- Cs2Sb3Te6 (C2/m), temperature: 300: PET-OMAD, anharmonic (SCPH), on a structure that the potential relaxed and DFT didn't lowest static phonon frequency in the supercell at room temperature (SCPH, machine-learned potential) 10 cm⁻¹, static-limit frequency of the lowest-lying mode that doubles the unit cell, from SCPH at room temperature with a machine-learned force field 10 cm⁻¹, anharmonicity score σ^A with quantum zero-point fluctuations at room temperature from SCPH using an MLIP 0.36, vibrational free energy F_vib at room temperature (SCPH, ML potential) -86.8 meV per atom, dynamical stabilization temperature (SCPH, machine-learned potential) 0.0 K, anharmonicity measure σ^A at room temperature without zero-point motion (SCPH, machine-learned potential) 0.35
- Ta2O13Se4 (Pc), temperature: 300: PET-MAD, anharmonic (SCPH), on a structure that the potential relaxed and DFT didn't lowest static phonon frequency in the supercell at room temperature (SCPH, machine-learned potential) 6 cm⁻¹, static-limit frequency of the lowest-lying mode that doubles the unit cell, from SCPH at room temperature with a machine-learned force field 6 cm⁻¹, lowest static optical phonon frequency at Γ, if that mode is polar (SCPH, ML potential, 300 K) 30 cm⁻¹, anharmonicity score σ^A with quantum zero-point fluctuations at room temperature from SCPH using an MLIP 0.28, vibrational free energy F_vib at room temperature (SCPH, ML potential) 32.8 meV per atom, dynamical stabilization temperature (SCPH, machine-learned potential) 290 K
- ScWC2 (R-3m), temperature: 300: PET-MAD, anharmonic (SCPH), on a structure that the potential relaxed and DFT didn't lowest static phonon frequency in the supercell at room temperature (SCPH, machine-learned potential) 64 cm⁻¹, static-limit frequency of the lowest-lying mode that doubles the unit cell, from SCPH at room temperature with a machine-learned force field 67 cm⁻¹, anharmonicity score σ^A with quantum zero-point fluctuations at room temperature from SCPH using an MLIP 0.23, vibrational free energy F_vib at room temperature (SCPH, ML potential) 39.4 meV per atom, dynamical stabilization temperature (SCPH, machine-learned potential) 0.0 K, anharmonicity measure σ^A at room temperature without zero-point motion (SCPH, machine-learned potential) 0.23
- Ag3PSe4 (Pmn21), temperature: 300: PET-MAD, anharmonic (SCPH), on a structure that the potential relaxed and DFT didn't lowest static phonon frequency in the supercell at room temperature (SCPH, machine-learned potential) 19 cm⁻¹, static-limit frequency of the lowest-lying mode that doubles the unit cell, from SCPH at room temperature with a machine-learned force field 19 cm⁻¹, anharmonicity score σ^A with quantum zero-point fluctuations at room temperature from SCPH using an MLIP 0.32, vibrational free energy F_vib at room temperature (SCPH, ML potential) -51.2 meV per atom, dynamical stabilization temperature (SCPH, machine-learned potential) 0.0 K, anharmonicity measure σ^A at room temperature without zero-point motion (SCPH, machine-learned potential) 0.33
- Y3NiZn3Ge2 (P-62m), temperature: 300: PET-OMAD, anharmonic (SCPH), on a structure that the potential relaxed and DFT didn't lowest static phonon frequency in the supercell at room temperature (SCPH, machine-learned potential) 65 cm⁻¹, static-limit frequency of the lowest-lying mode that doubles the unit cell, from SCPH at room temperature with a machine-learned force field 68 cm⁻¹, anharmonicity score σ^A with quantum zero-point fluctuations at room temperature from SCPH using an MLIP 0.19, vibrational free energy F_vib at room temperature (SCPH, ML potential) -27.6 meV per atom, dynamical stabilization temperature (SCPH, machine-learned potential) 0.0 K, anharmonicity measure σ^A at room temperature without zero-point motion (SCPH, machine-learned potential) 0.19
- CaBi4S7 (Cm), temperature: 300: PET-MAD, anharmonic (SCPH), on a structure that the potential relaxed and DFT didn't lowest static phonon frequency in the supercell at room temperature (SCPH, machine-learned potential) -4 cm⁻¹, static-limit frequency of the lowest-lying mode that doubles the unit cell, from SCPH at room temperature with a machine-learned force field -4 cm⁻¹, lowest static optical phonon frequency at Γ, if that mode is polar (SCPH, ML potential, 300 K) 17 cm⁻¹, anharmonicity score σ^A with quantum zero-point fluctuations at room temperature from SCPH using an MLIP 0.30, vibrational free energy F_vib at room temperature (SCPH, ML potential) -36.8 meV per atom, anharmonicity measure σ^A at room temperature without zero-point motion (SCPH, machine-learned potential) 0.30
- neodymium cobalt silicide NdCoSi3 (I4mm), temperature: 300: PET-OMat, anharmonic (SCPH), on a structure that the potential relaxed and DFT didn't lowest static phonon frequency in the supercell at room temperature (SCPH, machine-learned potential) 55 cm⁻¹, static-limit frequency of the lowest-lying mode that doubles the unit cell, from SCPH at room temperature with a machine-learned force field 84 cm⁻¹, anharmonicity score σ^A with quantum zero-point fluctuations at room temperature from SCPH using an MLIP 0.19, vibrational free energy F_vib at room temperature (SCPH, ML potential) 3.2 meV per atom, dynamical stabilization temperature (SCPH, machine-learned potential) 0.0 K, anharmonicity measure σ^A at room temperature without zero-point motion (SCPH, machine-learned potential) 0.18
- Ti-Nb-Mo compound TiNb4Mo3 (P4/mmm), temperature: 300: PET-MAD, anharmonic (SCPH), on a structure that the potential relaxed and DFT didn't lowest static phonon frequency in the supercell at room temperature (SCPH, machine-learned potential) 24 cm⁻¹, static-limit frequency of the lowest-lying mode that doubles the unit cell, from SCPH at room temperature with a machine-learned force field 24 cm⁻¹, anharmonicity score σ^A with quantum zero-point fluctuations at room temperature from SCPH using an MLIP 0.12, vibrational free energy F_vib at room temperature (SCPH, ML potential) -18.4 meV per atom, dynamical stabilization temperature (SCPH, machine-learned potential) 0.0 K, anharmonicity measure σ^A at room temperature without zero-point motion (SCPH, machine-learned potential) 0.12